Calculated properties

* (001) Ta3Au2 surface (No. 139), 15.2 Å film: PBEsol work function 5.0 eV
* ordered Mg0.25Cd0.75S0.25Te0.75 (No. 160), neutral vacant cadmium site (VCd) (next to 1 S and 3 Te), 32-atom cell, from the pure elements: LDA (remark: doubtful: it includes the strain energy of another functional's geometry) formation energy 3.0 eV
* Y2ZnAl (No. 225), neutral vacant yttrium site (VY), 32-atom cell: SG4 density of states within about 0.4 eV of the Fermi level 0.703 states/eV per atom
* (100) RuWO5 surface (No. 51), 5.8 Å film: mBEEF theoretical band gap 0.0 eV